Computed values

| Crystal | Symmetry | Theory | Remark | Result | lab value |
|---|---|---|---|---|---|
| Au3P2Y | Fd-3m, No. 227 | r2SCAN+rVV10 | - | density 10.60 g cm⁻³; E_hull (compound itself excluded from the hull) 161 meV per atom; cohesion energy 4.32 eV per atom; total DOS at the Fermi energy 0.32 per eV per atom | - |
| α-AlF3(10-10) surface | R-3c, No. 167 | r2SCAN | - | specific surface energy 1.1 J m-2 | - |
| CoNiO2 | R-3m, No. 166 | r2SCAN | - | bulk modulus B 208 GPa | - |
| Mg7Mn6NiO14 | R-3, No. 148 | r2SCAN+U | - | maximum local moment m_max 4.24 Bohr magnetons; saturation magnetisation μ_0M_s 0.00 T; min(E_non-FM) − EFM -31.9 meV per magnetic atom | - |
| AlBiRuTe5 | Pmn2_1, No. 31 | r2SCAN+rVV10 | - | ΔHf -0.3 eV per atom | - |
| FeGaO9Zn6 | P6_3/mmc, No. 194 | r2SCAN+U | - | maximum local moment m_max 3.73 Bohr magnetons; saturation magnetisation μ_0M_s 0.00 T; min(E_non-FM) − EFM -265 meV per magnetic atom | - |
| Ge3La2Mg3 | Pnma, No. 62 | r2SCAN | - | ΔHf -0.7 eV per atom | - |
| Nb2O7Ru | P2_1, No. 4 | r2SCAN+rVV10 | - | volume 12 Å³ per atom | - |
| Bi24C13 | P-3, No. 147 | r2SCAN+rVV10 | - | volume 27 Å³ per atom | - |
| BaIr3La5 | C2/m, No. 12 | r2SCAN | the magnetic order is undecided | maximum local moment m_max 0.17 Bohr magnetons; saturation magnetisation μ_0M_s 0.01 T; magnitude of the spin polarisation of the Fermi-level density of states 0.00 % | - |
| BaO6Ru2 | P-31m, No. 162 | HSE06 | - | maximum local moment m_max 1.54 Bohr magnetons; saturation magnetisation μ_0M_s 0.00 T; min(E_non-FM) − EFM -168 meV per magnetic atom | - |
| Al4Fe3Ru | I4/mmm, No. 139 | r2SCAN | - | net magnetic moment μ 0.2 Bohr magnetons per atom | - |
| Ga3LaO6 | C2/c, No. 15 | r2SCAN | - | volume 12 Å³ per atom | - |
| Fe14O21·2H2O | C2 | r2SCAN+U+rVV10 | - | maximum local moment m_max 3.94 Bohr magnetons; saturation magnetisation μ_0M_s 0.00 T; min(E_non-FM) − EFM -255 meV per magnetic atom | - |
| Ca4C3 | R-3 | r2SCAN | - | ΔHf -0.1 eV per atom | - |
| LaSb | I4_1md, No. 109 | r2SCAN | - | density 6.09 g cm⁻³; cohesion energy 4.52 eV per atom; total DOS at the Fermi energy 0.031 per eV per atom | LaSb (Fm-3m): cohesive energy 913 kJ/mol (heats of formation) |
| CaFe3O4 | I-42m, No. 121 | r2SCAN | - | volume 12 Å³ per atom | - |
| Ni2Al6O11 | P-3 | r2SCAN+U | - | ΔHf -2.9 eV per atom | - |
| GaNaTe2 | I-42d, No. 122 | HSE06 | - | volume 34 Å³ per atom | - |
| PbSe2(511) surface | Pa-3, No. 205 | r2SCAN+rVV10 | perhaps lowered by a distortion | specific surface energy 0.4 J m-2 | - |
| NOsRe3 | P6_3mc, No. 186 | r2SCAN | - | volume 13 Å³ per atom | - |
| Mn3Nb3Si2Zn(10-12) surface | P-62c, No. 190 | r2SCAN | - | vacuum work function 3.6 eV | - |
| CN3P | P2_1, No. 4 | r2SCAN+rVV10 | - | net magnetic moment μ 0.0 Bohr magnetons per atom | - |
| LN-type O3SnZn(11-20) surface | - | r2SCAN | - | specific surface energy 1.6 J m-2 | - |